Computed values

Formula; Symmetry; Case; Method; Wire-grid PER at 211 nm [dB]; Transmittance of the wire-grid polariser at a wavelength of 211 nm [%]
nitratine (sodium nitrate); R-3c, No. 167; gap: own, wavelength: 211, period: 109, width: 33, height: 164; Meep, on r²SCAN with the gap of VASP's r²SCAN; 24.1; 28